{"formula": "amorphous In-Ga-Zn oxide (In:Ga:Zn = 1:2:1)", "case": "O atom (bonded to 1 In and 2 Ga; 2.98 Å from the defect) at interstitial H (charge -1; as H on metal; nearest metals Ga at 1.7 Å, In at 2.1 Å, Zn at 3.5 Å, Ga at 3.6 Å and Ga at 3.8 Å)", "xc": "DFT (r2SCAN)", "remark": "such values missed their lab check; a learned potential made the glass; usually not the lowest form at this charge; includes a lasting rearrangement of the glass", "electric quadrupole coupling constant C_Q of the O-17 nucleus [MHz]": 5.93, "quadrupole asymmetry parameter η": 0.08}
{"formula": "surface reaction Ir(CH2CHCH2)(CO)3_ads → Ir(CH2CCH2)(CO)3_ads + H_ads on Ir(211) with 7.7 × 10¹⁴ cm⁻² of preadsorbed CO", "case": "1.82 nm² of surface per periodic cell", "xc": "harmonic transition-state theory on r2SCAN+rVV10//rev-vdW-DF2", "remark": "the same calculation in rev-vdW-DF2 missed its lab check on clean surfaces' barriers; an adsorbed state may be short-lived; it may split as it lands; may be too fast, as any rise to the separated fragments isn't counted", "200 °C forward rate constant, log10(k/s⁻¹)": 12.9, "300 °C forward rate constant, log10(k/s⁻¹)": 13.1, "400 °C forward rate constant, log10(k/s⁻¹)": 13.1}
{"formula": "reaction Ti(N(CH3)2)2Cl2* → Ti(N(CH3)2)Cl2* + N(CH3)2* on Si/Ti-terminated C54-TiSi2(131) (axes a < b < c)", "xc": "RPBE//rev-vdW-DF2", "remark": "it probably has a faster way to split", "Ea from the adsorbed reactant [eV]": 0.45, "ETS − E(gas-phase reactant) [eV]": -0.46}
{"formula": "gaseous Si(O)H", "case": "name: hydridooxosilicon", "xc": "binary-encounter-Bethe (BEB) theory on G0W0 levels//ωB97X-D3(BJ)", "remark": "not checked against measurements", "electron-impact ionization rate constant (Maxwellian EEDF, Te = 2 eV) [m³/s]": 1.3e-16, "electron-impact ionization rate constant (Maxwellian EEDF, Te = 3 eV) [m³/s]": 1.1e-15, "electron-impact ionization rate constant (Maxwellian EEDF, Te = 5 eV) [m³/s]": 7.3e-15, "electron-impact ionization rate constant (Maxwellian EEDF, Te = 10 eV) [m³/s]": 3.8e-14}
{"formula": "substitutional Pd on the Ti site in amorphous Ru50Ti50", "case": "averaged over sites", "xc": "PBEsol on r2SCAN geometries", "remark": "not checked against measurements; a learned potential made the glass; only 1 site gave a value", "site-substitution energy against elemental bulk Pd and Ti [eV]": 0.49}
{"formula": "N_O near the Al2O3/Al0.25Ga0.75N(0001) interface", "case": "Al0.25Ga0.75N(000-1)/a-Al2O3, N face, interface 2, 4.5 Å into a-Al2O3, site coordinated by 3 Al", "xc": "hybrid DFT (HSE06)", "remark": "one site in one model", "total spin magnetic moment (q = -1) [μ_B]": 0.00, "minimum bond length at the N atom (N–Al bond), charge state -1 [angstrom]": 1.828, "q_IAO(N), charge state -1 [e]": -1.12}
{"formula": "a-In-Zn-O (cation ratio In:Zn = 1:3)", "case": "Zn atom (bonded to 4 O; 3.38 Å from the defect) at an O vacancy with one H 3.2 Å away (charge -1; as H on metal; the missing O was bonded to 4 Zn; the metals nearest to the vacant site are Zn at 1.5 Å, Zn at 1.6 Å, Zn at 2.0 Å, Zn at 2.7 Å and Zn at 3.2 Å)", "xc": "HSE06 on r2SCAN geometries", "remark": "such values missed their lab check; a learned potential made the glass; it may ionize in a larger cell; metals trap two of the electrons, and in HSE06 such forms are almost never as stable as charge +1", "⁶⁷Zn quadrupole coupling C_Q (eQV_zz/h) [MHz]": -12.4}
{"formula": "amorphous In-Ga oxide (In:Ga = 2:1)", "case": "O atom (bonded to 2 In and 2 Ga; 2.89 Å from the defect) at an O vacancy (charge +2; the missing O was bonded to 3 In and 1 Ga; nearest metals In at 2.3 Å, Ga at 2.4 Å, In at 2.5 Å, In at 3.2 Å and Ga at 3.5 Å)", "xc": "DFT (r2SCAN)", "remark": "not checked against measurements; a learned potential made the glass; without the cell's charged background, about 0.2 eV higher per unit of positive charge; with the core hole its sign may differ", "initial-state O 1s core-level binding energy shift relative to the O average in the defect-free film [eV]": 0.47, "change in the atom's initial-state O 1s binding energy on introducing the defect [eV]": 0.20}
{"formula": "(10-14) MgCl2 surface", "case": "reaction Mg* + dmpe(g) → Mg(dmpe)* (dmpe = 1,2-bis(dimethylphosphino)ethane) at a top Mg atom (originally bonded to 5 Cl), simulation cell with a 1.56 nm² cross-section parallel to the surface", "xc": "HSE06-D3(BJ)//r2SCAN+rVV10", "remark": "not checked against measurements", "ΔE of ligand uptake [eV]": -2.06}
{"formula": "amorphous GeSe2", "case": "reaction Ge-Se + HF → Ge-F + H-Se of one molecule with one Ge-Se bond, at one 2.44 Å bond picked for a low transition state, with the attacked Ge bonded to 2 Se, and the leaving Se to 2 Ge at an angle of 94° to the bond", "xc": "PBE0-D3(BJ) on r2SCAN+rVV10 geometries", "remark": "not checked against measurements; a learned potential made the glass", "encounter complex energy relative to the infinitely separated molecule and glass [eV]": -0.36}
{"formula": "SiH3CH3* → SiH2CH3* + H* on I-precovered, Si-terminated tetragonal MoSi2(112) (5.6 I/nm²)", "case": "1.24 nm² of surface per periodic cell", "xc": "rev-vdW-DF2", "remark": "the barrier may be far too high, as the path may not begin at the reactant's lowest pose; the surface itself rearranges; the layer rearranges into a higher form than its reference, and a lower one may exist; the search may have missed a lower arrangement of the layer", "Si-H bond length in the transition state (breaking bond) [angstrom]": 2.23, "imaginary frequency of the transition state (magnitude, rigid slab) [cm⁻¹]": 309, "q_Bader(ads) at the TS [e]": -0.25, "E_ZPE(TS) − E_ZPE(IS) [eV]": -0.08}
{"formula": "HfZrO4", "sg": "P21", "case": "interstitial Au, an ordered alloy", "xc": "DFT (r2SCAN)", "remark": "this charge state isn't settled", "QTAIM charge of the Au atom with the defect in the -3 charge state [e]": -1.03}
{"formula": "perovskite-type LaLuO3", "case": "orthorhombic Pnma film, (110) epitaxy, isotropic in-plane strain -2%, pseudocubic axes b ≥ a", "xc": "DFT-PBEsol", "remark": "the same calculation in r2SCAN+rVV10 missed its lab check; r2SCAN+rVV10 missed a lab check of how strain shifts anatase's soft mode", "soft-mode frequency along the a axis [cm⁻¹]": 133, "soft-mode frequency along the b axis [cm⁻¹]": 133, "ω_soft (E ∥ c) [cm⁻¹]": 89, "ratio of the soft-mode dielectric strength to the ionic permittivity along a": 0.18, "soft-mode dielectric strength normalised to the sum over all polar phonons (E ∥ b)": 0.18, "fraction of the c-axis ionic permittivity due to the soft mode": 0.35}
{"formula": "zinc-blende GaP", "sg": "F-43m", "case": "Si on Ga's site next to a vacancy of Ga, charge -1, spin 1/2, about C1 symmetry, nucleus: Ga with 4 P at 2.35 to 2.38 Å, 2.35 Å from the atom with the most spin", "xc": "DD-PBE0 on HSE06 geometries", "remark": "the isotropic part lacks core polarization", "⁶⁹Ga isotropic hyperfine coupling [MHz]": -38.0, "b(⁶⁹Ga) (axial hf term, A∥ = a + 2b) [MHz]": 2.46}
{"formula": "solid Co(C9H21Si2)2 (C9H21Si2 has SMILES C[Si](C)(C)C=C[CH-][Si](C)(C)C)", "case": "molecular solid, P21/c, 4 f.u. per primitive cell", "xc": "PBE0-D4//rev-vdW-DF2", "remark": "the same calculation in rev-vdW-DF2 missed its lab check on differences between like compounds", "ΔE_sub (static, no vibrations) [kJ/mol]": 110.2, "approximate solid-to-gas enthalpy change at 298 K (static energy change − 2RT) [kJ/mol]": 105.2, "D4 dispersion correction to the static sublimation energy [kJ/mol]": 131.9}
{"formula": "α-cristobalite SiO2(101) with 4.9 single silanols per nm²", "case": "C atom (bonded to 2 H, O and C; one of 3 alike) of intact adsorbed Al(OEt)3, coverage 0.61 per nm²", "xc": "r2SCAN ΔSCF on r2SCAN+rVV10 geometries", "remark": "not checked against measurements", "core-level C 1s binding-energy shift (relative to C bonded to 2 H, O and C in gaseous Al(OEt)3) [eV]": -0.33, "initial-state part of the C 1s shift (relative to C bonded to 2 H, O and C in gaseous Al(OEt)3) [eV]": 0.19, "final-state (screening) part of the C 1s shift (relative to C bonded to 2 H, O and C in gaseous Al(OEt)3) [eV]": -0.52}